First-principles data

interface between a-Mg₀.₇Ba₀.₃O and GaN by r²SCAN with hybrid band edges (remark: a learned potential made the glass) → valence band offset Ev(GaN) − Ev(Mg₀.₇Ba₀.₃O₁) 0.44 eV
interface between a-ErScO₃ and GaN by r²SCAN with hybrid band edges (remark: a learned potential made the glass; 4f levels left out) → valence band offset Ev(GaN) − Ev(ErScO₃) 1.152 eV
OsSr/a-HfO₂ interface by r²SCAN with HSE06 band edges (remark: a learned potential made the glass; doubtful) → hole barrier height 4.506 eV
Ti₃Ir/a-Al₂O₃ interface by r²SCAN with HSE06 band edges (remark: a learned potential made the glass; doubtful) → hole barrier height 4.607 eV